{"compound": "hydroxyl-terminated bixbyite Y2O3(111) with 3.1 bridging OH groups per square nanometer", "system": "surface Y atom (bonded to 5 O, and to 2 O of the adsorbate; 1.4 Å below the adsorbate-free surface's top heavy atom) beside reacted acetylacetone (enol) (split into C5H7O2 (on Y) and H (on O)), coverage 0.52 per nm²", "method": "HSE06 ΔSCF on r2SCAN+rVV10 geometries", "remark": "its lab check passed, but had no case like this; its calibration, in a metal, may not carry over; other products may be lower; less sure for a transition metal in a compound", "binding energy E_b of the yttrium 3d5/2 level with respect to the vacuum level of the surface without adsorbates (calibrated to one measured line) [eV]": 160.71}